rhombohedral Zr₂InC [R3̄m, No. 166], neutral B interstitial, supercell size: 52 atoms, reference: pure elements / PBEsol / ΔEf: 1.2 eV